First-principles data

cyclo[CH2CH2CH2CH2CH2CH]* + * → cyclo[CH2CH2CH2CH2CHCH]* + H* over Mo(110) | RPBE//rev-vdW-DF2 (remark: not checked against measurements) | reaction energy relative to isolated adsorbed species, without coadsorbate interactions -0.41 eV
amorphous Si3N4 film surface with NH2 and NH site densities of 4.3 and 4.3 nm⁻², respectively, reaction Si(OH)(OtBu)3 → C12H27O4Si* + H* (by O-H scission, opening one of the surface's Si-N bonds; Si(OH)(OtBu)3 = tris(tert-butoxy)(hydroxy)silane), 1.16 nm² cell | optB88-vdW//r²SCAN+rVV10 (remark: not checked against measurements; its edge-sharing tetrahedra may be unusually reactive; one patch of a glass that a learned potential made; the slab has a lower form) | reaction energy before product desorption, relative to the separated reactants, with the surface annealed -2.09 eV
AlN(0001) with 3/4 ML NH2 and 1/4 ML NH3 on the top-layer Al atoms, reaction N-H* + Hf(NEtMe)4 → N-Hf(NEtMe)3* + HNEtMe (Hf(NEtMe)4 = tetrakis(ethylmethylamido)hafnium), 1.00 nm² cell | r²SCAN+rVV10 (remark: not checked against measurements; the polar slab has an unscreened field) | energy of the adsorbed products relative to the separated reactants -0.18 eV | energy of the separated products relative to the separated reactants 0.27 eV | overall reaction energy, separated reactants to separated products (annealed surface) -1.39 eV | E_des of the gaseous product 0.44 eV
*CHC(O)CH2O → *CHC(O)CHO + *H over Cu(111) | rev-vdW-DF2 (remark: not checked against measurements) | reaction energy relative to isolated adsorbed species, without coadsorbate interactions 0.27 eV
hydrogenated a-SiC containing 42 atom % H (Si40C44H60 supercell), reaction Si-C + NH3 → Si-NH2 + H-C of one molecule with one Si-C bond, at one 1.92 Å bond picked for a low transition state, with the attacked Si bonded to 1 H and 3 C, and the leaving C to 4 Si at angles of 82°, 110° and 130° to the bond | rev-vdW-DF2 on r²SCAN+rVV10 geometries (remark: the same calculation in r2SCAN+rVV10 missed its lab check on reaction energies; the glass is a bond-switching model; the molecule falls apart with no barrier) | ΔE_rxn (vs. free molecule + empty glass, negative = favourable) -0.28 eV
surface reaction RhF6* + AlI2* ⟶ RhF5* + AlFI2* on the Al/Rh-terminated RhAl(110) slab | r²SCAN+rVV10//rev-vdW-DF2 (remark: this method puts whole depositions too far uphill; a pose with a barely broken bond is lower; a bond is so stretched that an adsorbate may be little more than its pieces) | reaction energy relative to isolated adsorbed species, without coadsorbate interactions -4.92 eV
hydrogen loss from adsorbed SiH3Cl (SiH3Cl* → SiH2Cl* + H*) on the Mo/Si-terminated (110) slab of tetragonal MoSi2 | optB88-vdW//rev-vdW-DF2 (remark: not checked against measurements) | reaction energy relative to isolated adsorbed species, without coadsorbate interactions 0.14 eV
reaction HCHO* → CH2* + O* on Si-terminated ZrSi2(021) (axes c < a < b) | optB88-vdW//rev-vdW-DF2 (remark: not checked against measurements) | reaction energy relative to isolated adsorbed species, without coadsorbate interactions -1.50 eV
SiOCH model surface of methylated a-SiO2 (2.8 Si-CH3/nm², 1.4 OH/nm²), reaction O-H* + Si(nBu)(OH)3 → O-Si(nBu)(OH)2* + H2O (Si(nBu)(OH)3 = butyltrihydroxysilane), 1.45 nm² cell | HSE06-D3(BJ)//r²SCAN+rVV10 (remark: not checked against measurements; one patch of a glass that a learned potential made; the slab may have a lower form) | energy of the adsorbed products relative to the separated reactants -0.84 eV | energy of the separated products relative to the separated reactants -0.59 eV | overall reaction energy, separated reactants to separated products (annealed surface) -0.73 eV | E_des of the gaseous product 0.26 eV
hydroxylated ZrO2(-111) in the monoclinic phase, with 4.5 bridging OH/nm², reaction O-H* + HfCl4 → O-HfCl3* + HCl at a full inhibitor layer of trimethoxy(propyl)silane (bound by Si(nPr)(OMe)3 + H* → SiC5H13O2* + CH4O; 2.3 per nm²), less one molecule per cell,, 1.33 nm² cell | HSE06-D3(BJ)//r²SCAN+rVV10 (remark: not checked against measurements) | energy of the adsorbed products relative to the separated reactants -2.71 eV | energy of the separated products relative to the separated reactants -2.22 eV
Cu2O(100) surface bearing 5.6 bridging OH groups per nm², representing the native oxide of copper, reaction C3H9OSi* + H2 → C3H10OSi + H* at a full inhibitor layer of (dimethylamino)trimethylsilane (bound by SiMe3(NMe2) + H* → SiC3H9* + C2H7N; 2.8 per nm²), 1.43 nm² cell | optB88-vdW//r²SCAN+rVV10 (remark: r2SCAN+rVV10 missed its lab check on layers' densities and losses) | energy of the separated products relative to the separated reactants 0.68 eV
reaction IrO(chd)* → Ir(chd)* + O* on Ir(111), chd: 1,3-cyclohexadiene | r²SCAN+rVV10//rev-vdW-DF2 (remark: this method puts whole depositions too far uphill) | reaction energy relative to isolated adsorbed species, without coadsorbate interactions -0.04 eV
the reaction CCHCCHCC* → CCHCC* + CHC* on Ru(10-15) | rev-vdW-DF2 (remark: not checked against measurements) | reaction energy relative to isolated adsorbed species, without coadsorbate interactions -0.54 eV
otherwise hydrogen-covered silicon (001)-(2×1) surface with SB steps in the rebonded configuration, reaction SiHCl(g) → SiHCl* (addition to dangling bonds; the Si atom bridges the two sites) at two neighbouring rebonded atoms at a step's foot (bare Si and bare Si), 4.73 nm² cell | rev-vdW-DF2//r²SCAN+rVV10 (remark: not checked against measurements) | overall reaction energy, from the separated reactants to the product -3.55 eV
SiHCl* → SiCl* + H* on the Sc/Si-terminated ScSi(010) surface (lattice constants c < a < b) | rev-vdW-DF2 (remark: not checked against measurements; a bond is so stretched that an adsorbate may be little more than its pieces) | reaction energy relative to isolated adsorbed species, without coadsorbate interactions -0.75 eV
H atom transfer from adsorbed (CH3)3CN to the Al-terminated Al3Ta(110) surface, leaving CH3C(CH2)(CH3)N* | r²SCAN+rVV10//rev-vdW-DF2 (remark: not checked against measurements) | reaction energy relative to isolated adsorbed species, without coadsorbate interactions 1.02 eV
ZrSiO4 (amorphous), reaction Zr-O + H2O → Zr-OH + H-O of one molecule with one Zr-O bond, at one 1.99 Å bond picked as typical, with the attacked Zr bonded to 8 O, and the leaving O to 1 Si and 1 Zr at an angle of 160° to the bond | rev-vdW-DF2 on r²SCAN+rVV10 geometries (remark: the same calculation in r2SCAN+rVV10 missed its lab check on reaction energies; a learned potential made the glass; other bonds change too; the search is unsure in glasses with a metal; the attacked bond doesn't fully break) | ΔE_rxn (vs. free molecule + empty glass, negative = favourable) 0.99 eV
decomposition of surface-bound cyclo[CH(SiH3)CHCHCHCH] to surface cyclopentadienyl and surface SiH3 on NiSi2(111) terminated by Si | RPBE//rev-vdW-DF2 (remark: not checked against measurements) | reaction energy relative to isolated adsorbed species, without coadsorbate interactions -0.23 eV
reaction Rh(hfac)(CO)2* + O* → Rh(hfac)(CO)* + CO2* on Rh(211), hfac: hexafluoroacetylacetonate | rev-vdW-DF2 (remark: this method puts whole depositions too far uphill) | reaction energy relative to isolated adsorbed species, without coadsorbate interactions 0.13 eV
I atom transfer from adsorbed NbI2 to the Si-terminated NbSi2(10-12) surface, leaving NbI* | optB88-vdW//rev-vdW-DF2 (remark: this method puts whole depositions too far uphill; the surface itself rearranges) | reaction energy relative to isolated adsorbed species, without coadsorbate interactions 0.14 eV
the reaction AlH3(N(CH3)3)* → AlH2(N(CH3)3)* + H* on Ni(111) | rev-vdW-DF2 (remark: this method puts whole depositions too far uphill) | reaction energy relative to isolated adsorbed species, without coadsorbate interactions -0.25 eV
a-Al2O3 with a surface OH coverage of 7.2 per nm², reaction SiMe(NMe2)3 → SiMe(NMe2)2* + NMe2* (SiMe(NMe2)3 = tris(dimethylamino)(methyl)silane), 1.11 nm² cell | optB88-vdW//r²SCAN+rVV10 (remark: not checked against measurements; one patch of a glass that a learned potential made; other bonds change too; the slab has a lower form) | energy of the adsorbed products relative to the separated reactants -1.43 eV
SiIN(CH3)2* dissociation to SiN(CH3)2* + I* over Si-terminated TiSi(210) (lattice constants b < c < a) | r²SCAN+rVV10//rev-vdW-DF2 (remark: not checked against measurements) | reaction energy relative to isolated adsorbed species, without coadsorbate interactions 0.04 eV
CoCl2* + Zn* → CoCl* + ZnCl* on Co(0001) | optB88-vdW//rev-vdW-DF2 (remark: this method puts whole depositions too far uphill) | reaction energy relative to isolated adsorbed species, without coadsorbate interactions 0.32 eV